First-principles data

With r²SCAN, we obtain for Al1 P1 (space group No. 216) ([110] tensile deformation with full transverse and shear relaxation) a bond distance r_Al–P (bond with the largest elongation, ε_tensile = 27.5%) of 2.638 Å and a bond distance r_Al–P (bond with the largest elongation, ε_tensile = 30%) of 2.654 Å.